Computed values

1. Rb$_4$PtGe$_4$ (space group I$\bar{4}$): PBE E$_{form}$ -0.23 eV atom⁻¹
2. Cs$_2$RbAg$_3$P$_2$ (space group R$\bar{3}$m): r2SCAN E$_{form}$ -0.38 eV atom⁻¹
3. LiClO4 (space group I-42m): HSEsol E$_{form}$ -0.63 eV atom⁻¹ [measured: LiClO4 (Pnma): formation enthalpy -380.7 kJ/mol (298 K)]
4. Ta$_3$Nb$_2$S$_2$ (space group I4/mmm): r2SCAN E$_{form}$ -0.67 eV atom⁻¹
5. Au2O3 (space group Fdd2): r2SCAN E$_{form}$ -0.14 eV atom⁻¹ [measured: formation enthalpy -13 kJ/mol]
6. BaMnN2 (space group Cmce): r2SCAN E$_{form}$ -0.82 eV atom⁻¹
7. TaCoB (space group Pnma), no spin: r2SCAN E$_{form}$ -0.57 eV atom⁻¹
8. Cs3BP2 (space group C2/c): r2SCAN E$_{form}$ -0.55 eV atom⁻¹
9. K$_2$BiBS$_4$ (space group P2$_1$/m): r²SCAN+rVV10 E$_{form}$ -0.95 eV atom⁻¹
10. Na$_8$Fe$_3$S$_8$ (space group C2): r2SCAN E$_{form}$ -1.09 eV atom⁻¹
11. niobium oxide trifluoride (space group Imm2): r²SCAN+D4 E$_{form}$ -3.22 eV atom⁻¹
12. K2CoI4 (space group P-421c): r2SCAN E$_{form}$ -1.10 eV atom⁻¹
13. TbOsB$_2$ (space group Pnma): PBE E$_{form}$ -0.55 eV atom⁻¹
14. Y$_2$MnCo$_3$ (space group R$\bar{3}$m): r2SCAN E$_{form}$ -0.09 eV atom⁻¹
15. ScFe$_2$Ga (space group I4/mmm): r2SCAN E$_{form}$ -0.10 eV atom⁻¹
16. Na$_2$AgPbF$_8$ (space group P4): r2SCAN E$_{form}$ -2.19 eV atom⁻¹
17. HgTaOF$_4$ (space group P$\bar{1}$): r²SCAN+rVV10 E$_{form}$ -2.83 eV atom⁻¹
18. Cs$_2$AgYF$_6$ (space group Fm$\bar{3}$m): HSE06 E$_{form}$ -3.10 eV atom⁻¹
19. Cs$_2$TlCuF$_6$ (space group Fm$\bar{3}$m): HSE06+D3 E$_{form}$ -2.23 eV atom⁻¹
20. iron(IV) fluoride (space group P2$_1$/c): HSE06 E$_{form}$ -2.08 eV atom⁻¹
21. RbPoF$_5$ (space group Ima2): r2SCAN E$_{form}$ -2.61 eV atom⁻¹
22. SrIBr (space group Pnma): r²SCAN+rVV10 E$_{form}$ -2.21 eV atom⁻¹
23. rubidium tetrafluoroaurate(III) (space group C2/m): r2SCAN E$_{form}$ -1.94 eV atom⁻¹
24. SiIF5 (space group #8): r²SCAN+D4 E$_{form}$ -2.59 eV atom⁻¹
25. Dy6O8(O2) (space group C2/m): r2SCAN E$_{form}$ -3.61 eV atom⁻¹
26. K$_4$ZnP$_2$ (space group R$\bar{3}$m): r2SCAN E$_{form}$ -0.53 eV atom⁻¹
27. CsLiF2 (space group Pnma): r2SCAN E$_{form}$ -2.98 eV atom⁻¹
28. CsAcNb$_2$O$_7$ (space group P4/mmm): HSE06 E$_{form}$ -2.95 eV atom⁻¹
29. caesium hexafluoroarsenate (space group P3m1): PBE0 E$_{form}$ -2.57 eV atom⁻¹
30. PtGa$_2$MoO$_6$ (space group Cmmm): HSE06 E$_{form}$ -1.48 eV atom⁻¹
31. YbZn$_2$Al$_2$ (space group I4/mmm): r2SCAN E$_{form}$ -0.39 eV atom⁻¹
32. RuOs$_4$Ir$_4$ (space group I4/mmm): PBE E$_{form}$ 0.02 eV atom⁻¹